Rh on Pt's site beside a vacancy of Se in free-standing monolayer 1T-PtSe2 was studied in HSE (remark: depends on the cell's size; a hybrid suits the metal reservoir poorly; a lower bound, as the guest's own compounds aren't counted; not checked against measurements), where its ΔE_f, neutral charge state, Pt-rich, Rh supplied by fcc Rh equals 1.12 eV and its ΔE_f, neutral charge state, Se-rich, Rh supplied by fcc Rh equals 0.35 eV. free-standing 2H-WS2 monolayer with Sc at the S site was studied in HSE (remark: not checked against measurements), where its E_f(q=0) relative to hcp Sc and α-S equals 2.32 eV. Within HSE, an adsorbed gold atom on freestanding single-layer WSe2 (2H phase) under a biaxial tensile strain of 2% (remark: not checked against measurements) is found to have an E_f(q = 0), μ_Au = μ(fcc Au) of 2.49 eV.